DFT results

When HfO2 (polar orthorhombic Pca2₁) doped with Cd on 6.25% of the cation sublattice and charge-balanced by vacancies on 3.12% of O sites (no applied stress, one quasirandom Hf30Cd2O62 supercell, single-domain homogeneous reversal, Pbcm-mediated, O crossing from one side of the cation planes to the other) is calculated with DFT (PBEsol) (remark: not checked against measurements), the energy barrier to polarisation reversal, ΔE_b is 155.4 meV per formula unit, the energy of the switched state relative to the initial state, with the dopant sites unchanged is 0.1 meV per formula unit and the half the switched polarization along c is 63.5 μC cm⁻². When the Mo2N(001) slab (β phase, Mo/N termination) with MoCl3 adsorbed is calculated with rev-vdW-DF2 (remark: this method missed its lab check on binding energies; some starts fell apart, so it may be short-lived), the harmonic ΔG_ads at 200 °C, 10 Pa is -3.83 eV, the harmonic ΔG_ads at 300 °C, 10 Pa is -3.53 eV and the harmonic ΔG_ads at 400 °C, 10 Pa is -3.24 eV. We ran rev-vdW-DF2 on antiparallel-stacked bilayer PtSe2 (AbC CbA) (P_⊥ = 1 GPa, sites bottom → top, anions uppercase) (remark: not checked against measurements; sensitive to the choice of valence shells) and found that its stacking energy (enthalpy) referenced to AbC AcB is 195.62 meV per unit cell and its spacing of the atomic planes bounding the van der Waals gap is 3.566 angstrom. We ran rev-vdW-DF2 on a 3-atom Rh cluster on monolayer MoS2 (unreacted with the surface) (remark: the same calculation in r2SCAN+rVV10 missed its lab check; rests on an intact structure that is metastable against reacting with the surface) and found that its energy of the heaped or upright form less the flat-lying form is 0.71 eV. When the fifth intermediate in the aqueous cleavage of the Si-N bond of Si(NH2)2F-NHSiH3 (a cluster model of silicon nitride) by H2O2 (keeping its O-O bond) (3 further explicit waters, etchant at 1 mol/L, associative path; at this point: adduct) is calculated with ωB97M-V/SMD//B3LYP-D4, the Wiberg bond order (WBO) of the silicon–nitrogen bond to the leaving group is 0.65, the IAO charge on the central Si atom is 1.79 e and the q_IAO(leaving N) is -1.20 e. When Al at the Σ5 (210)[001] symmetric tilt grain boundary in fcc Cu (1.17 solute atoms/nm²) is calculated with DFT (PBEsol) (remark: the same calculation in r2SCAN missed its lab check), the ΔE_seg of the lowest-energy segregation site vs. the most stable bulk Cu site (negative = favourable) is -0.20 eV. We ran rev-vdW-DF2 on the reaction of Ir(acac)2* with O* to form Ir(CH3C(O)CC(CH3)O)(acac)* and OH* on the Ir(111) surface (acac: acetylacetonate) (remark: this method puts whole depositions too far uphill) and found that its Δ_rE for separately adsorbed species is -0.54 eV. We ran r2SCAN molecular dynamics on one impact of a neutral 35 eV Ar atom on (100)-oriented Si slab with a 2×1 reconstruction and every dimer atom singly terminated by Br (incident along the normal, aimed at a point 0.1 Å from the highest Si atom, on a line that passes 0.77 Å from Br 2.1 Å above the top and 0.10 Å from Si at the top, slab at 0 K, depths below the host's highest atom, negative above it) (remark: one trajectory, not a mean) and found that its instantaneous penetration depth of the projectile at 1 fs is -5.87 angstrom, its instantaneous penetration depth of the projectile at 6 fs is -5.22 angstrom, its instantaneous penetration depth of the projectile at 11 fs is -4.57 angstrom, its instantaneous penetration depth of the projectile at 16.2 fs is -3.93 angstrom, its instantaneous penetration depth of the projectile at 22.2 fs is -3.30 angstrom and its instantaneous penetration depth of the projectile at 23.8 fs is -3.19 angstrom. When the boron interstitial (B(i)) in wurtzite aluminum nitride is calculated with DD-RSH-CAM (remark: a lower state may be missing; this method missed its lab check), the (3−/2−) charge transition level above the VBM is 5.97 eV and the (3−/2−) charge transition level below the CBM is 0.43 eV. We ran HSE06 on r2SCAN geometries on a Ga atom (bonded to 4 O; 3.42 Å from the defect) at interstitial H (charge -1; as a hydroxyl; nearest metals In at 2.5 Å, Zn at 2.5 Å, In at 2.6 Å, In at 2.6 Å and Zn at 2.7 Å) in a-InGaZnO (In:Ga:Zn = 2:1:1) (remark: such values missed their lab check; a learned potential made the glass; metals trap two of the electrons, and in HSE06 such forms are almost never as stable as charge +1; the sign means little, as η is near 1) and found that its ⁷¹Ga quadrupolar coupling constant C_Q is 15.7 MHz. When an N atom (in C4H13N2Zr; bonded to 2 C and Zr; one of 2 alike) of the adsorbed product of the step O-Zr(NMe2)3* → O-ZrH(NMe2)2* + MeN=CH2 (earlier: Zr(NMe2)4 binds at O-H and loses NMe2 as HNMe2) on α-cristobalite SiO2 (101) with silanol number α_OH = 4.9 nm⁻² (single silanols) (at a coverage of 0.61/nm²) is calculated with r2SCAN ΔSCF on r2SCAN+rVV10 geometries (remark: its lab check passed, but had no case like this; the product may have lower forms), the N 1s XPS binding energy referred to the vacuum level of the surface before adsorption and calibrated to a single measured peak is 403.02 eV. We ran transition-state theory on optB88-vdW//r2SCAN+rVV10 on Mo(CO)6 adsorbed on a full inhibitor layer of butylamine (bound by BuNH2 → C4H11N*; 1.7 per nm²) on amorphous Si3N4 with 4.3 NH2 and 4.3 NH per 100 Å² of surface (1.16 nm² slab cell, gas phase at 10 Pa) (remark: not checked against measurements; one patch of a glass that a learned potential made; the slab has a lower form; with estimated vibrations) and found that its log10 of the fractional coverage of physisorbed or chemisorbed intact molecules in equilibrium with the gas at 250 °C, not counting reactions is -5.8.